Computed values

r²SCAN+U predicts that FeV2O6 in P1 has a nearest neighbours (V–O) of 1.57 Å and a nearest neighbours (Fe–O) of 1.98 Å.